BaP2 (space group Pc) / r2SCAN+rVV10 shifted to the HSE06 gap / index of refraction at 589 nm approximately perpendicular to the bc-plane: 3.34 / refractive index at 589 nm for light polarized along b: 3.76 / refractive index (589 nm, 4° from c): 3.81